Relaxed structures from a DFT study of these cases:
- a 2-atom W cluster on Si(100)-(2×1), with one H on each dimer atom
- a single W adatom on Si(100)-(2×1), with one H on each dimer atom
- a 3-atom W cluster on Si(100)-(2×1), with one H on each dimer atom

They can include metastable forms and reference structures, such as a clean host or a free molecule. Learned potentials proposed many of the starting structures, and made any amorphous part.

A slab (H24Si56W), relaxed in r2SCAN+rVV10 with the first 32 atoms held:
81
Lattice="10.8715 0 0 0 10.8715 0 0 0 28.8" pbc="T T F"
H 0.804 0.807 2.006
H 6.238 0.805 2
H 1.911 1.913 2.006
H 7.349 1.916 2
H 3.522 3.525 2.006
H 8.956 3.523 2
H 4.629 4.631 2.006
H 10.066 4.633 2
H 0.802 6.241 2
H 6.24 6.243 2.006
H 7.347 7.349 2.006
H 1.913 7.351 2
H 3.52 8.959 2
H 8.958 8.961 2.006
H 4.631 10.069 2
H 10.064 10.067 2.006
Si -0.001 0.001 2.928
Si 5.434 0.001 2.928
Si 2.716 2.719 2.928
Si 8.152 2.719 2.928
Si -0.001 5.437 2.928
Si 5.434 5.437 2.928
Si 2.716 8.155 2.928
Si 8.152 8.155 2.928
Si 4.076 1.36 4.287
Si 9.511 1.36 4.287
Si 1.358 4.078 4.287
Si 6.793 4.078 4.287
Si 4.076 6.796 4.287
Si 9.511 6.796 4.287
Si 1.358 9.514 4.287
Si 6.793 9.514 4.287
Si 8.127 0.027 5.641
Si 5.47 2.682 5.638
Si 10.854 2.752 5.647
Si 8.168 5.404 5.647
Si 2.68 5.474 5.638
Si 0.024 8.13 5.641
Si 5.401 8.171 5.647
Si 2.749 10.857 5.647
Si 4.076 4.079 6.847
Si 1.334 1.337 6.944
Si 6.817 6.82 6.945
Si 9.512 9.514 6.902
Si 6.798 1.355 7.084
Si 9.511 4.078 7.07
Si 1.352 6.801 7.084
Si 4.075 9.514 7.071
Si 2.703 2.707 8.245
Si 5.447 5.45 8.244
Si 8.172 8.175 8.248
Si 10.851 10.854 8.248
Si 8.168 2.717 8.463
Si 10.854 5.44 8.463
Si 2.714 8.171 8.463
Si 5.437 10.857 8.464
W 4.076 4.079 9.553
Si 9.587 1.286 9.718
Si 9.435 6.87 9.718
Si 6.867 9.437 9.718
Si 1.283 9.59 9.718
Si 4.137 1.374 9.856
Si 6.779 4.016 9.856
Si 1.37 4.14 9.856
Si 4.013 6.782 9.856
Si 2.207 0.514 10.932
Si 0.511 2.21 10.932
Si 7.639 5.946 10.932
Si 5.943 7.642 10.932
Si 10.365 8.66 10.94
Si 8.658 10.367 10.94
Si 5.3 2.853 11.204
Si 2.849 5.304 11.203
H 2.528 0.126 12.339
H 0.123 2.531 12.339
H 8.027 5.625 12.338
H 5.623 8.03 12.338
H 10.741 8.284 12.334
H 8.281 10.744 12.334
H 5.456 2.697 12.677
H 2.69 5.458 12.676

A slab (H24Si56W), relaxed in PBEsol with the first 32 atoms held:
81
Lattice="10.8715 0 0 0 10.8715 0 0 0 28.8" pbc="T T F"
H 0.804 0.807 2.006
H 6.238 0.805 2
H 1.911 1.913 2.006
H 7.349 1.916 2
H 3.522 3.525 2.006
H 8.956 3.523 2
H 4.629 4.631 2.006
H 10.066 4.633 2
H 0.802 6.241 2
H 6.24 6.243 2.006
H 7.347 7.349 2.006
H 1.913 7.351 2
H 3.52 8.959 2
H 8.958 8.961 2.006
H 4.631 10.069 2
H 10.064 10.067 2.006
Si -0.001 0.001 2.928
Si 5.434 0.001 2.928
Si 2.716 2.719 2.928
Si 8.152 2.719 2.928
Si -0.001 5.437 2.928
Si 5.434 5.437 2.928
Si 2.716 8.155 2.928
Si 8.152 8.155 2.928
Si 4.076 1.36 4.287
Si 9.511 1.36 4.287
Si 1.358 4.078 4.287
Si 6.793 4.078 4.287
Si 4.076 6.796 4.287
Si 9.511 6.796 4.287
Si 1.358 9.514 4.287
Si 6.793 9.514 4.287
Si 8.125 0.028 5.638
Si 5.472 2.681 5.635
Si 10.852 2.755 5.643
Si 8.17 5.401 5.643
Si 2.679 5.475 5.635
Si 0.026 8.128 5.637
Si 5.399 8.173 5.644
Si 2.753 10.855 5.643
Si 4.076 4.078 6.841
Si 1.326 1.328 6.933
Si 6.826 6.828 6.933
Si 9.512 9.514 6.891
Si 6.798 1.355 7.077
Si 9.511 4.078 7.066
Si 1.353 6.801 7.077
Si 4.075 9.514 7.067
Si 2.693 2.696 8.231
Si 5.458 5.46 8.23
Si 8.177 8.18 8.243
Si 10.846 10.849 8.243
Si 8.165 2.717 8.452
Si 10.858 5.439 8.452
Si 2.715 8.167 8.452
Si 5.436 10.86 8.452
W 4.076 4.078 9.531
Si 9.584 1.288 9.705
Si 9.439 6.868 9.705
Si 6.865 9.441 9.705
Si 1.286 9.586 9.705
Si 4.137 1.385 9.835
Si 6.769 4.016 9.835
Si 1.382 4.14 9.835
Si 4.013 6.771 9.836
Si 2.206 0.521 10.899
Si 0.518 2.209 10.899
Si 7.633 5.947 10.899
Si 5.945 7.635 10.899
Si 10.362 8.664 10.919
Si 8.661 10.364 10.919
Si 5.289 2.865 11.197
Si 2.862 5.291 11.197
H 2.529 0.14 12.32
H 0.138 2.532 12.32
H 8.013 5.624 12.32
H 5.622 8.015 12.32
H 10.735 8.291 12.328
H 8.289 10.737 12.328
H 5.464 2.689 12.677
H 2.686 5.466 12.677

A slab (H24Si56W), relaxed in rev-vdW-DF2 with the first 32 atoms held:
81
Lattice="10.8715 0 0 0 10.8715 0 0 0 28.8" pbc="T T F"
H 0.804 0.807 2.006
H 6.238 0.805 2
H 1.911 1.913 2.006
H 7.349 1.916 2
H 3.522 3.525 2.006
H 8.956 3.523 2
H 4.629 4.631 2.006
H 10.066 4.633 2
H 0.802 6.241 2
H 6.24 6.243 2.006
H 7.347 7.349 2.006
H 1.913 7.351 2
H 3.52 8.959 2
H 8.958 8.961 2.006
H 4.631 10.069 2
H 10.064 10.067 2.006
Si -0.001 0.001 2.928
Si 5.434 0.001 2.928
Si 2.716 2.719 2.928
Si 8.152 2.719 2.928
Si -0.001 5.437 2.928
Si 5.434 5.437 2.928
Si 2.716 8.155 2.928
Si 8.152 8.155 2.928
Si 4.076 1.36 4.287
Si 9.511 1.36 4.287
Si 1.358 4.078 4.287
Si 6.793 4.078 4.287
Si 4.076 6.796 4.287
Si 9.511 6.796 4.287
Si 1.358 9.514 4.287
Si 6.793 9.514 4.287
Si 5.471 2.683 5.649
Si 2.681 5.473 5.649
Si 8.127 0.026 5.652
Si 10.855 2.753 5.656
Si 8.167 5.404 5.656
Si 0.024 8.13 5.652
Si 5.401 8.17 5.657
Si 2.751 10.858 5.657
Si 4.076 4.078 6.869
Si 9.511 9.514 6.923
Si 1.329 1.331 6.963
Si 6.823 6.825 6.963
Si 6.798 1.356 7.102
Si 9.511 4.078 7.086
Si 1.353 6.8 7.102
Si 4.075 9.514 7.086
Si 2.698 2.7 8.274
Si 5.453 5.455 8.273
Si 8.175 8.178 8.282
Si 10.848 10.851 8.281
Si 8.169 2.717 8.486
Si 10.853 5.439 8.486
Si 2.715 8.172 8.486
Si 5.436 10.856 8.486
W 4.076 4.078 9.592
Si 9.586 1.289 9.756
Si 9.437 6.867 9.757
Si 6.864 9.44 9.757
Si 1.287 9.588 9.756
Si 4.141 1.367 9.895
Si 6.786 4.012 9.895
Si 1.364 4.144 9.894
Si 4.009 6.789 9.895
Si 2.211 0.512 10.98
Si 0.509 2.213 10.98
Si 7.641 5.943 10.979
Si 5.94 7.644 10.979
Si 10.368 8.657 10.987
Si 8.655 10.37 10.987
Si 5.309 2.845 11.252
Si 2.842 5.311 11.252
H 2.535 0.115 12.394
H 0.112 2.538 12.394
H 8.039 5.618 12.394
H 5.616 8.041 12.394
H 10.75 8.276 12.389
H 8.273 10.752 12.389
H 5.474 2.679 12.734
H 2.676 5.476 12.734
